DFT results

[r²SCAN] InGaZnO4 in the amorphous phase, O atom (bonded to 4 Zn; 3.27 Å from the defect) at an O vacancy (charge +2; the missing O was bonded to 2 In and 2 Zn; nearest metals Zn at 2.2 Å, In at 2.4 Å, In at 2.4 Å, Ga at 3.0 Å and Zn at 3.5 Å) (remark: not checked against measurements; a learned potential made the glass; includes a lasting rearrangement of the glass; without the cell's charged background, about 0.2 eV higher per unit of positive charge; with the core hole its sign may differ): initial-state O 1s binding-energy shift (relative to its element's mean in the defect-free film) = 0.25 eV, initial-state O 1s binding-energy shift (relative to the same atom without the defect) = 0.11 eV